crystal & symmetry & case & functional & remark & defect formation energy [eV] \\
\hline
trigonal Rh2SrP2 & #154 & neutral Sr vacancy defect (Vac_{Sr}), 30-atom cell, from the pure elements & DFT-r2SCAN & - & 3.98 \\
Sr2Pt3NiAl4 & P-4m2 & neutral Al vacancy (site 1 of 3), 30-atom cell, from the pure elements & DFT-PBEsol & - & 2.21 \\
hexagonal AlZn2Sr4Si5 & #187 & neutral Si vacancy defect (Vac_{Si}) (site 2 of 4), 36-atom cell, from the pure elements & DFT-r2SCAN & - & -0.28 \\
tetragonal WO3 & #113 & neutral W vacancy defect (Vac_{W}), 32-atom cell, W-rich & DFT-PBEsol & - & 12.70 \\
orthorhombic VMoS3Se & #25 & neutral Cu at an interstitial site (Cu_{i}), 24-atom cell, from the pure elements & vdW-DF3-opt1 & doubtful: it includes the strain energy of another functional's geometry & -0.43 \\
trigonal Zn5CdS2Se4 & #156 & neutral S vacancy defect (Vac_{S}) (next to 3 Cd and 1 Zn), 36-atom cell, from the pure elements & DFT-r2SCAN & - & 2.66 \\
trigonal NbTaHf & #156 & neutral Nb vacancy defect (Vac_{Nb}), 27-atom cell, from the pure elements & DFT-r2SCAN & - & 2.34 \\
monoclinic Zr8CO3 & #12 & neutral Zr vacancy defect (Vac_{Zr}) (site 3 of 3), 36-atom cell, from the pure elements & MACE-MPA-0 (machine-learned potential) & - & 2.91 \\
tetragonal Al2GaFe5 & #139 & neutral Ga vacancy defect (Vac_{Ga}), 32-atom cell, from the pure elements & DFT-HSE06 & doubtful: it includes the strain energy of another functional's geometry & -0.09 \\
orthorhombic BeB2C2 & #59 & neutral Be antisite on the B site (Be_{B}) (site 3 of 3), 40-atom cell, from the pure elements & DFT-PBEsol & - & 2.72 \\
tetragonal CdCu2Ca5 & #140 & neutral Cd vacancy defect (Vac_{Cd}), 32-atom cell, from the pure elements & DFT-PBEsol & - & 1.29 \\
tetragonal RuV2 & #139 & neutral B at an interstitial site (B_{i}), 27-atom cell, Ru-rich & DFT-r2SCAN & - & 1.80 \\
rhombohedral AlIn3NP3 & #160 & neutral P vacancy defect (Vac_{P}) (site 2 of 6), 48-atom cell, from the pure elements & r2SCAN+D3(BJ)-ATM & - & 4.06 \\
CaPt4Au8 & C2/m & neutral Au vacancy (next to 5 Au, 1 Ca and 4 Pt), 26-atom cell, from the pure elements & DFT-HSE06 & doubtful: it includes the strain energy of another functional's geometry & 0.75 \\
tetragonal MoWGe2Si2 & #123 & neutral Mo vacancy defect (Vac_{Mo}), 24-atom cell, from the pure elements & DFT-r2SCAN & - & 3.05 \\
tetragonal Ga3Ag5Sr2 & #115 & neutral Sr vacancy defect (Vac_{Sr}), 30-atom cell, from the pure elements & DFT-r2SCAN & - & 3.18 \\
monoclinic SnPb3S3Se & #8 & neutral Se antisite on the Sn site (Se_{Sn}) (next to 3 S and 3 Se), 48-atom cell, from the pure elements & DFT-HSE06 & doubtful: it includes the strain energy of another functional's geometry & 1.62 \\
tetragonal AlRh4Ca2Si3 & #115 & neutral Si vacancy defect (Vac_{Si}) (5-fold site), 40-atom cell, from the pure elements & DFT-HSE06 & doubtful: it includes the strain energy of another functional's geometry & 3.28 \\
Nb5GaSn2 & C2/c & neutral Nb vacancy (15-fold site), 32-atom cell, from the pure elements & PET-OMat-S (machine-learned potential) & - & 1.76 \\
ZrSnPt2S8 & P-3m1 & neutral Sn-on-S antisite (site 2 of 4), 36-atom cell, from the pure elements & rev-vdW-DF2 & - & 1.46 \\
tetragonal Ga3InP2As2 & #115 & neutral H at an interstitial site (H_{i}), 32-atom cell, from the pure elements & r2SCAN+SOC & - & 1.84 \\
tetragonal Pt3YP & #107 & neutral Pt vacancy defect (Vac_{Pt}) (12-fold site), 25-atom cell, from the pure elements & DFT-r2SCAN & - & 1.80 \\
monoclinic MnMoF5 & #15 & neutral Mn vacancy defect (Vac_{Mn}), 28-atom cell, from the pure elements & DFT-PBEsol & doubtful & 0.44 \\
tetragonal La2Ca4As3O2 & #139 & neutral O self-interstitial (O_{i}), 44-atom cell, from the pure elements & DFT-PBEsol & - & -4.89 \\